At the r2SCAN+D3(BJ) level, gadolinium at the yttrium position in YSnSe2O [Cmme] (1 out of 6) shows a mean density of states in a window of roughly ±0.4 eV centred on EF of 0.173 states/eV per atom, a spin polarization around the Fermi energy of 0.15 %, a cell spin magnetic moment of 6.999 Bohr magnetons and a max. atomic spin moment ms of 6.756 Bohr magnetons. According to DFT (r2SCAN), a neutral molybdenum vacancy (next to 3 Co, 10 Mo and 1 Ti) in TiMo6Co [C2/m] (periodic cell with 24 atoms) (remark: doubtful: the average over energy may be far from the value at the Fermi level itself, and can even change the other way) has a mean density of states in a window of roughly ±0.4 eV centred on EF of 0.766 states/eV per atom. At the DFT (r2SCAN) level, germanium at the antimony position in Al2AsSb [C2/m] (1 out of 18) shows a mean density of states in a window of roughly ±0.4 eV centred on EF of 0.334 states/eV per atom. According to DFT (r2SCAN), P substituting for N (site 4 of 6) in TiTa3W2N6 [P3m1] (16.7% P) has a mean density of states in a window of roughly ±0.4 eV centred on EF of 0.302 states/eV per atom, a spin polarization around the Fermi energy of -20.01 %, a cell spin magnetic moment of 0.718 Bohr magnetons and a max. atomic spin moment ms of 0.482 Bohr magnetons. At the DFT (PBEsol) level, Sr3Ga2As4 [C2/m] shows a mean density of states in a window of roughly ±0.4 eV centred on EF of 0.119 states/eV per atom. At the SOGGA level, tin at the aluminum position in UPtAl [P-62m] (1 out of 9) shows a mean density of states in a window of roughly ±0.4 eV centred on EF of 1.826 states/eV per atom, a spin polarization around the Fermi energy of 66.41 %, a cell spin magnetic moment of 18.17 Bohr magnetons and a max. atomic spin moment ms of 1.947 Bohr magnetons. According to hybrid DFT (HSE06), Pt2GeSi2 [P-1] has a mean density of states in a window of roughly ±0.4 eV centred on EF of 0.252 states/eV per atom. According to WC, Ti4AuZn [P4/mmm] has a mean density of states in a window of roughly ±0.4 eV centred on EF of 0.791 states/eV per atom.